DFT results

CoAuS2 (space group R-3m) was studied in PBEsol, where its lowest optical phonon at the zone centre (negative if imaginary) equals 90.34 cm⁻¹.
NbZrGe2Sb2 (space group P4mm) (-3% biaxial strain in the (001) plane) was studied in MACE-MPA-0 (machine-learned potential), where its lowest optical phonon at the zone centre (negative if imaginary) equals 106.0 cm⁻¹.
Within r²SCAN, In2AlAs2Sb (space group Imm2) is found to have a lowest optical phonon at the zone centre (negative if imaginary) of 48.88 cm⁻¹, a mean lattice thermal conductivity at 300 K of 15.81 W/(m K) and a mean lattice thermal conductivity at 300 K with a single isotope of each element of 15.87 W/(m K).
delafossite CuYO2 (space group R-3m) (+2% biaxial strain in the (11-20) plane, other dimensions held) was studied in PBEsol, where its lowest optical phonon at the zone centre (negative if imaginary) equals 122.6 cm⁻¹, its mean electronic relative permittivity equals 4.976 and its long-wavelength refractive index (mean over directions) equals 2.231.
AgCN (space group P6mm) was studied in optB86b-vdW (remark: doubtful: it relaxed to a cell whose proportions differ from the given one's by over 8%), where its lowest optical phonon at the zone centre (negative if imaginary) equals 158.7 cm⁻¹.
Within PBEsol, ordered Sn0.5Ge0.25Si0.25 (space group P3m1) is found to have a lowest optical phonon at the zone centre (negative if imaginary) of 29.20 cm⁻¹.
NbInF6 (space group Fm-3m) was studied in PBEsol, where its lowest optical phonon at the zone centre (negative if imaginary) equals -30.56 cm⁻¹, its mean electronic relative permittivity equals 2.192, its long-wavelength refractive index (mean over directions) equals 1.481 and its birefringence (extraordinary less ordinary index) equals 0.000.
Within HSE06, VSnAsO6 (space group P312) (remark: not the ground state) is found to have a lowest optical phonon at the zone centre (negative if imaginary) of 187.7 cm⁻¹.
GaBNAs (space group P-6m2) (-3% biaxial strain in the (0001) plane) was studied in rev-vdW-DF2, where its lowest optical phonon at the zone centre (negative if imaginary) equals -129.1 cm⁻¹.
Within PBEsol, SnPtCuSc (space group F-43m) is found to have a lowest optical phonon at the zone centre (negative if imaginary) of 82.45 cm⁻¹.
Within PBEsol, Pt5V (space group Cmmm) is found to have a lowest optical phonon at the zone centre (negative if imaginary) of 97.51 cm⁻¹.
Within HSE06, Cd3HgSe3Te (space group P3m1) is found to have a lowest optical phonon at the zone centre (negative if imaginary) of 22.18 cm⁻¹.
arsenopyrite-type FeAsTe was studied in PBEsol, where its lowest optical phonon at the zone centre (negative if imaginary) equals 98.88 cm⁻¹.
NiHfSc (space group P4/nmm) was studied in PET-OMat-S (machine-learned potential), where its lowest optical phonon at the zone centre (negative if imaginary) equals 89.28 cm⁻¹.
La4O4TeS (space group Cmmm) (+0.8% biaxial strain in the (100) plane) was studied in PBEsol, where its lowest optical phonon at the zone centre (negative if imaginary) equals 44.86 cm⁻¹, its mean electronic relative permittivity equals 6.376 and its long-wavelength refractive index (mean over directions) equals 2.525.
Bi2HfBaO8 (space group C2/m) was studied in PBEsol, where its lowest optical phonon at the zone centre (negative if imaginary) equals 53.99 cm⁻¹.